| Crystal | Case | Theory | Remark | Areal density of O-H bonds [per nm²] | Shortest length of O-H bonds [Å] | Mean length of O-H bonds [Å] |
|---|---|---|---|---|---|---|
| a shorted capacitor of polar (Pca21) ZrO2 (111) between Ru(0001) electrodes | 6 cation planes thick, hcp Ru strained to fit the film, abrupt single-domain model, polarization counted from cubic fluorite, with 1/2 O added and 1/2 H added for each outermost cation at its top interface, polarized away from the top interface, at the interface that the polarization points away from | r2SCAN+rVV10 | not checked against measurements | 2.2 | 1.00 | 1.00 |